compound	symmetry	system	functional	remark	formation energy [eV/atom]
TaWMo4RuIr	Pmm2, orthorhombic	-	HSE06	-	-0.07
C6H6Al2F2O4	P-1, triclinic	-	SevenNet-0+D3(BJ) (machine-learned potential)	-	-1.03
Ba2PbS3	P-3m1	P-3m1 order with 17% unlike pairs	LDA	doubtful: it includes the strain energy of another functional's geometry	-1.65
Rh3Co2	R-3m, rhombohedral	-	optB86b-vdW	doubtful: it includes the strain energy of another functional's geometry	0.07